First-principles data

DFT (r2SCAN) predicts that cubic ytterbium dihydride [Fm-3m, #225] has a position of the reflectivity dip of 520 nm and a reflectance at the dip of 5 %.
DFT (r2SCAN) predicts that BaY4S6 [Cmcm] has a position of the reflectivity dip of 520 nm and a reflectance at the dip of 11 %.